Simulation summary

r2SCAN meta-GGA predicts that BiVO4 (space group C2) (remark: signs depend on the cell's orientation) has a piezoelectric modulus e14 of 0.01 C m⁻², a piezoelectric modulus e16 of 0.70 C m⁻², a piezoelectric modulus e21 of 1.09 C m⁻², a piezoelectric modulus e22 of 1.00 C m⁻², a piezoelectric modulus e23 of 1.05 C m⁻² and a piezoelectric modulus e25 of 0.39 C m⁻².
r2SCAN + SOC gives Ca₂Sb (space group No. 139) (remark: The undoped crystal's own electrons and holes change the coefficient by 10 μV/K or more up to 10²⁰ per cm³ at 300 K, up to 10²¹ at 600 K and up to 10²¹ at 900 K, and the second set's often at heavier doping and lower temperature too. Those values, of which some even have their sign reversed, hang on the gap, and on giving electrons and holes the same relaxation time. r2SCAN usually makes a gap too narrow. HSE06 gives these bands a gap of 0.43 eV) an undoped electrical conductivity over relaxation time along the a axis at 300 K of 1.1 ×10¹⁸ per Ω m s, an undoped electrical conductivity over relaxation time along the a axis at 600 K of 5.6 ×10¹⁸ per Ω m s, an undoped electrical conductivity over relaxation time along the a axis at 900 K of 11 ×10¹⁸ per Ω m s, a c-axis electrical conductivity per relaxation time σ/τ of the undoped material at 300 K of 0.28 ×10¹⁸ per Ω m s, a c-axis electrical conductivity per relaxation time σ/τ of the undoped material at 600 K of 0.96 ×10¹⁸ per Ω m s and a c-axis electrical conductivity per relaxation time σ/τ of the undoped material at 900 K of 1.5 ×10¹⁸ per Ω m s.
r2SCAN and HSE06 gives CuGeO₃ (space group No. 14) an optical permittivity ε_opt of 4.11, a vibrational part of the static dielectric constant of 6.70, an index of refraction (n) of 2.03, a birefringence δ of 0.103, a normal-incidence reflectivity from ε∞ of 0.115 and an electronic polarizability volume of 6.20 Å³ per formula unit. In experiments on CuGeO3 (Pmma), the electronic permittivity is 3 (along y, axis labelled y in source).
r2SCAN meta-GGA predicts that Ba₃CaO₆Sn₂ (space group No. 164) has an isotropic average of the electronic dielectric tensor of 4.52.
HSE06 + SOC gives electrons in SrGaAlS4 (space group P4/nbm) a maximum S²σ/τ at 300 K of 2.8 ×10¹⁰ W/(m K² s), a maximum S²σ/τ at 600 K of 11 ×10¹⁰ W/(m K² s) and a maximum S²σ/τ at 900 K of 21 ×10¹⁰ W/(m K² s).
r2SCAN meta-GGA predicts that Au₂CaS₂ (space group No. 141) has a maximum polar-mode LO frequency ωLO of 378 cm⁻¹.
r2SCAN meta-GGA predicts that AsPRh (space group No. 14) has a static k value of 28.1.
r2SCAN meta-GGA gives YSF (space group R-3m) a √⟨u²⟩ per Cartesian component for Y at 0 K of 0.039 Å, a √⟨u²⟩ per Cartesian component for S at 0 K of 0.051 Å and a √⟨u²⟩ per Cartesian component for F at 0 K of 0.064 Å.